{"compound": "zinc-blende InAs", "space_group": "F-43m", "system": "Ga on In's site, neutral, 1e20 defects/cm³", "method": "r2SCAN + T-matrix and Boltzmann transport", "remark": "this method missed its lab check; the host's gap nearly or wholly closes in this functional", "mean inverse phonon lifetime at 0.5 THz from defect-induced force-constant changes alone [ns⁻¹]": 0.012, "mean inverse phonon lifetime at 1 THz from defect-induced force-constant changes alone [ns⁻¹]": 0.42, "mean inverse phonon lifetime at 1.5 THz from defect-induced force-constant changes alone [ns⁻¹]": 8.7, "mean inverse phonon lifetime at 2 THz from defect-induced force-constant changes alone [ns⁻¹]": 15}
{"compound": "rock-salt magnesia", "system": "N at an interstitial site (N_i), charge -1, no free-carrier scattering, 1e20 defects/cm³", "method": "HSE06 (partly with r2SCAN force constants) + T-matrix and Boltzmann transport", "remark": "the same calculation in r2SCAN missed its lab check on dopants that give free carriers; the defect's scattering is probably a little low", "mean inverse phonon lifetime at 2 THz from defect-induced force-constant changes alone [ns⁻¹]": 6.7, "mean inverse phonon lifetime at 3 THz from defect-induced force-constant changes alone [ns⁻¹]": 38, "mean inverse phonon lifetime at 4 THz from defect-induced force-constant changes alone [ns⁻¹]": 95, "mean inverse phonon lifetime at 6 THz from defect-induced force-constant changes alone [ns⁻¹]": 200, "mean inverse phonon lifetime at 8 THz from defect-induced force-constant changes alone [ns⁻¹]": 190, "mean inverse phonon lifetime at 12 THz from defect-induced force-constant changes alone [ns⁻¹]": 220}